{"compound": "SnVF4", "space_group": "C2/c, no. 15", "method": "r2SCAN+U", "energy above the convex hull [meV per atom]": 108, "calculated density [g/cm³]": 4.65, "energy of formation including the spin-orbit interaction [eV per atom]": -2.620}
{"compound": "Cd3In2Br8", "space_group": "C2/m, no. 12", "method": "r2SCAN+rVV10", "effective electron mass at 30° to the [101] direction [m_e]": 0.35, "electron effective mass along b [m_e]": 0.55, "effective electron mass at 13° to the [10−1] direction [m_e]": 1.0}
{"compound": "NbMo2Ge6", "space_group": "C222, no. 21", "method": "r2SCAN", "formation energy from the elements [eV per atom]": -0.14}
{"compound": "La4Cu2O", "space_group": "I4/mmm, no. 139", "method": "r2SCAN", "product of resistivity and electron mean free path along the least favourable axis [×10⁻¹⁶ Ω m²]": 64.9}
{"compound": "LaCuSnS3", "space_group": "Pnma, no. 62", "method": "r2SCAN", "calculated density [g/cm³]": 5.19}
{"compound": "La3Rh3Ga2", "space_group": "Cmcm, no. 63", "method": "r2SCAN", "Rh–Ga nearest-neighbor distance [Å]": 2.54, "La–Rh nearest-neighbor distance [Å]": 2.86}
{"compound": "MoFe2Ge3", "space_group": "Pmc21, no. 26", "method": "HSE06", "calculated bandgap [eV]": 0.00}
{"compound": "Tl3Pu2SbSe6", "space_group": "C2/m, no. 12", "method": "r2SCAN+rVV10", "me* (DOS) [m_e]": 5.2, "effective conduction band density of states (300 K) [cm^-3]": 3e+20, "energy difference from the first conduction band to the next with the same spin [eV]": 0.01, "effective mass (holes) [m_e]": 2.8, "density of states effective mass of holes [m_e]": 2.5, "VB effective density of states at room temperature [cm^-3]": 9.7e+19}
{"compound": "C7H5ONS", "space_group": "P21, no. 4", "method": "HSE06", "calculated bandgap [eV]": 4.08}
{"compound": "Pd4PtCu7", "space_group": "P-3m1, no. 164", "method": "r2SCAN", "unscreened free-carrier plasma energy ħω_p [eV]": 6.49, "minimum unscreened plasma energy over polarizations [eV]": 5.37, "Q_LSP (−ε′/ε″) at 633 nm": 0.82, "solar absorptivity of the opaque material [%]": 28, "daylight transmittance of a 10 nm film [%]": 28, "spectral width of the indefinite-permittivity range [eV]": 0.00}
{"compound": "K2Co3ScF12", "space_group": "C2/m, no. 12", "method": "r2SCAN+U", "hole effective mass along b [m_e]": 2.6}
{"compound": "Cu7Cd4As", "space_group": "Pnnm", "method": "r2SCAN", "arsenic 4p occupation number per atom": 4.4, "occupied As 4p band center relative to the Fermi level [eV]": -4.34}
{"compound": "CaLaMg2Sn2", "space_group": "P-3m1, no. 164", "method": "r2SCAN", "ε″ (interband, 3 eV)": 15, "ε″ (interband, 5 eV)": 6.4}
{"compound": "TlAgPuCl6", "space_group": "P-31c, no. 163", "method": "r2SCAN+U", "atomic volume [Å^3/atom]": 32.2}
{"compound": "KLaIn2Br6", "space_group": "R3, no. 146", "method": "r2SCAN+rVV10", "EFG Vzz (K) [×10²¹ V/m²]": 1.35, "asymmetry parameter of the electric field gradient at K": 0.00, "magnitude of the K quadrupole coupling constant [MHz]": 1.97, "highest nuclear quadrupole resonance frequency of potassium [MHz]": 0.985, "EFG Vzz (La) [×10²¹ V/m²]": 2.40, "asymmetry parameter of the electric field gradient at La": 0.00}
{"compound": "YIn2Bi", "space_group": "P4/mmm, no. 123", "method": "r2SCAN+rVV10", "Drude plasma energy ħΩ_p [eV]": 6.73, "root mean square (RMS) electron velocity on the Fermi surface [×10⁵ m/s]": 10.4, "resistivity–mean free path product (ρλ) [×10⁻¹⁶ Ω m²]": 11.9, "min. plasma freq. [eV]": 6.51, "maximum plasma energy ħω_p [eV]": 7.16, "ρλ along the most favorable axis [×10⁻¹⁶ Ω m²]": 11.0}